Simulation summary

## Sr2C2I (space group P-1)
r2SCAN+rVV10 results
colour parameter L*: 43
a* value: 15
CIELAB yellow-blue coordinate b*: 12
CIE 1976 a,b chroma: 19

## BaAu2SnBi (space group #119)
r2SCAN+rVV10 results
colour parameter L*: 77
a* value: 7
CIELAB yellow-blue coordinate b*: 11
CIE 1976 a,b chroma: 13

## Mg2NiPdAs2 (space group #72)
r2SCAN results
colour parameter L*: 61
a* value: -5
CIELAB yellow-blue coordinate b*: -10
CIE 1976 a,b chroma: 11

## YbFe4P12 (space group #204)
r2SCAN results
colour parameter L*: 73
a* value: -2
CIELAB yellow-blue coordinate b*: -1
CIE 1976 a,b chroma: 2

## ZrCuZn2 (space group #216)
r2SCAN results
colour parameter L*: 74
a* value: 6
CIELAB yellow-blue coordinate b*: 5
CIE 1976 a,b chroma: 8

## Ta2Ni3Pt2 (space group #12)
r2SCAN results
colour parameter L*: 77
a* value: -1
CIELAB yellow-blue coordinate b*: -3
CIE 1976 a,b chroma: 3

## La2Pd4AuAl3 (space group #115)
r2SCAN results
colour parameter L*: 79
a* value: 1
CIELAB yellow-blue coordinate b*: 6
CIE 1976 a,b chroma: 6

## NbNi4Pt (space group #216)
r2SCAN results
colour parameter L*: 83
a* value: 1
CIELAB yellow-blue coordinate b*: 0.00
CIE 1976 a,b chroma: 1

## Y3Ir2Si2 (space group #63)
r2SCAN results
colour parameter L*: 74
a* value: 4
CIELAB yellow-blue coordinate b*: 3
CIE 1976 a,b chroma: 5

## Y2Zn3Ga2 (space group #12)
r2SCAN results
colour parameter L*: 78
a* value: 1
CIELAB yellow-blue coordinate b*: 1
CIE 1976 a,b chroma: 1

## La3Rh2IrSn3 (space group #189)
r2SCAN results
colour parameter L*: 75
a* value: -3
CIELAB yellow-blue coordinate b*: -2
CIE 1976 a,b chroma: 3

## Y6Ag16Al7 (space group #225)
r2SCAN results
colour parameter L*: 80
a* value: 3
CIELAB yellow-blue coordinate b*: 6
CIE 1976 a,b chroma: 7

## BaFe2C2 (space group I4/mmm)
r2SCAN results
colour parameter L*: 72
a* value: 3
CIELAB yellow-blue coordinate b*: 14
CIE 1976 a,b chroma: 15

## HfTiIr (space group #74)
r2SCAN results
colour parameter L*: 78
a* value: 4
CIELAB yellow-blue coordinate b*: 3
CIE 1976 a,b chroma: 5

## Y2PtCu (space group #26)
r2SCAN results
colour parameter L*: 75
a* value: 4
CIELAB yellow-blue coordinate b*: 7
CIE 1976 a,b chroma: 8

## NiMn5S8 (space group #216)
r2SCAN results
colour parameter L*: 64
a* value: 0.00
CIELAB yellow-blue coordinate b*: -3
CIE 1976 a,b chroma: 3